| Compound | Case | Functional | Remark | Result |
|---|---|---|---|---|
| amorphous GeSe2 | reaction Ge-Se + H2S → Ge-SH + H-Se of one molecule with one Ge-Se bond, at one 2.39 Å bond picked as typical, with the attacked Ge bonded to 4 Se, and the leaving Se to 1 Se and 1 Ge at an angle of 102° to the bond | transition-state theory on r2SCAN+rVV10 | not checked against measurements; a learned potential made the glass; may be several orders of magnitude too high; the highest of 3 saddles; includes a lasting rearrangement of the glass; no tunnelling or back reaction | log10 of the rate per bond in s⁻¹ (in equilibrium with the gas at 1 bar, 25 °C) -19.2 |
| non-crystalline GeS2 | reaction S-S + NH3 → S-NH2 + H-S of one molecule with one S-S bond, at one 2.05 Å bond picked for a low transition state and for a low product, with the attacked S bonded to 1 S and 1 Ge, and the leaving S to 1 S and 1 Ge at an angle of 104° to the bond | transition-state theory on r2SCAN+rVV10 | not checked against measurements; a learned potential made the glass; other bonds change too; no tunnelling or back reaction | log10 of the rate per bond in s⁻¹ (in equilibrium with the gas at 1 bar, 400 °C) -1.9; log10 of the rate per bond in s⁻¹ (in equilibrium with the gas at 1 bar, 900 °C) 2.5 |
| amorphous silicon oxycarbide with 9% C and no H (modelled as Si42C10O64) | reaction Si-O + CH3OH → Si-OCH3 + H-O of one molecule with one Si-O bond, at one 1.67 Å bond picked for a low transition state, with the attacked Si bonded to 4 O, and the leaving O to 2 Si at an angle of 158° to the bond | transition-state theory on r2SCAN+rVV10 | not checked against measurements; the glass is a bond-switching model; other bonds change too; may be several orders of magnitude too high; no tunnelling or back reaction | log10 of the rate per bond in s⁻¹ (in equilibrium with the gas at 1 bar, 25 °C) 2.8 |
| non-crystalline Zr2Al2O7 | reaction Al-O + H2 → Al-H + H-O of one molecule with one Al-O bond, for cleavage of one typical Al–O bond of length 1.73 Å, Al center bound to 4 O, departing O bound to 2 Al and 1 Zr, angles at O of 117° and 130° to the bond | transition-state theory on r2SCAN+rVV10 | not checked against measurements; a learned potential made the glass; other bonds change too; the search is unsure in glasses with a metal; rough, as the saddle's unstable mode wasn't resolved; the attacked bond doesn't fully break; no tunnelling or back reaction | log10 of the rate per bond in s⁻¹ (in equilibrium with the gas at 1 bar, 400 °C) -11.4; log10 of the rate per bond in s⁻¹ (in equilibrium with the gas at 1 bar, 900 °C) -3.9 |
| densified form of amorphous SiO2 | reaction Si-O + NH3 → Si-NH2 + H-O of one molecule with one Si-O bond, for one representative 1.62 Å Si–O bond, attacked Si coordinated by 4 O, leaving O by 2 Si, Si–O–Si angle 137° | transition-state theory on r2SCAN+rVV10 | not checked against measurements; the glass is a bond-switching model; other bonds change too; the attacked bond doesn't fully break; no tunnelling or back reaction | log10 of the rate per bond in s⁻¹ (in equilibrium with the gas at 1 bar, 400 °C) -12.7; log10 of the rate per bond in s⁻¹ (in equilibrium with the gas at 1 bar, 900 °C) -5.2 |
| non-crystalline Hf2Si2O5N2 | reaction Hf-O + NH3 → Hf-NH2 + H-O of one molecule with one Hf-O bond, one reaction site selected for a low transition state, bond length 2.24 Å, 6 O on the attacked Hf, 1 Si and 2 Hf on the leaving O, angles to that bond at O of 98° and 142° | transition-state theory on r2SCAN+rVV10 | not checked against measurements; a learned potential made the glass; other bonds change too; may be several orders of magnitude too high; the search is unsure in glasses with a metal; includes a lasting rearrangement of the glass; no tunnelling or back reaction | log10 of the rate per bond in s⁻¹ (in equilibrium with the gas at 1 bar, 25 °C) 9.6 |
| non-crystalline CaMgSi2O6 | reaction Mg-O + NH3 → Mg-NH2 + H-O of one molecule with one Mg-O bond, one 1.96 Å bond taken as typical, Mg (attacked, 4 O neighbours) and O (leaving, 1 Si, 1 Mg and 1 Ca neighbours at 104° and 127° to the bond) | transition-state theory on r2SCAN+rVV10 | not checked against measurements; a learned potential made the glass; other bonds change too; may be several orders of magnitude too high; the search is unsure in glasses with a metal; the attacked bond doesn't fully break; no tunnelling or back reaction | log10 of the rate per bond in s⁻¹ (in equilibrium with the gas at 1 bar, 25 °C) -24.4 |
| non-crystalline LaAlO3 | reaction Al-O + NH3 → Al-NH2 + H-O of one molecule with one Al-O bond, one site chosen for a low-lying TS, bond length 1.78 Å, attacked Al neighbors: 4 O, leaving O neighbors: 2 Al + 2 La, angles to the bond: 99°, 109°, 136° | transition-state theory on r2SCAN+rVV10 | not checked against measurements; a learned potential made the glass; other bonds change too; the search is unsure in glasses with a metal; includes a lasting rearrangement of the glass; no tunnelling or back reaction | log10 of the rate per bond in s⁻¹ (in equilibrium with the gas at 1 bar, 400 °C) 1.2; log10 of the rate per bond in s⁻¹ (in equilibrium with the gas at 1 bar, 900 °C) 2.8 |
| Si28B6P4O75 glass (a borophosphosilicate with Si, B and P in the atomic proportions 14:3:2) | reaction P=O + HCl → P(Cl)-OH of one molecule with one P=O bond, at a 1.45 Å bond chosen as representative, where the P under attack has four O neighbors at 1.45, 1.56, 1.56 and 1.58 Å and the O of the double bond is bonded to 1 P | transition-state theory on r2SCAN+rVV10 | not checked against measurements; the glass is a bond-switching model; may be several orders of magnitude too high; rough, as the saddle's unstable mode wasn't resolved; includes a lasting rearrangement of the glass; no tunnelling or back reaction | log10 of the rate per bond in s⁻¹ (in equilibrium with the gas at 1 bar, 25 °C) -10.3 |
| non-crystalline Al3O3N | reaction Al-N + NH3 → Al-NH2 + H-N of one molecule with one Al-N bond, at one 1.88 Å bond picked for a low transition state and for a low product, with the attacked Al bonded to 4 O and 1 N, and the leaving N to 4 Al at angles of 89°, 109° and 110° to the bond | transition-state theory on r2SCAN+rVV10 | not checked against measurements; a learned potential made the glass; other bonds change too; may be several orders of magnitude too high; the search is unsure in glasses with a metal; the attacked bond doesn't fully break; no tunnelling or back reaction | log10 of the rate per bond in s⁻¹ (in equilibrium with the gas at 1 bar, 25 °C) -16.8 |
| amorphous La2Si2O7 | reaction Si-O + HF → Si-F + H-O of one molecule with one Si-O bond, at one 1.64 Å bond picked for a low product, with the attacked Si bonded to 4 O, and the leaving O to 1 Si and 2 La at angles of 96° and 108° to the bond | transition-state theory on r2SCAN+rVV10 | not checked against measurements; a learned potential made the glass; other bonds change too; may be several orders of magnitude too high; the search is unsure in glasses with a metal; the highest of 2 saddles; rough, as the saddle's unstable mode wasn't resolved; a higher saddle may lie on the way; no tunnelling or back reaction | log10 of the rate per bond in s⁻¹ (in equilibrium with the gas at 1 bar, 25 °C) -7.0 |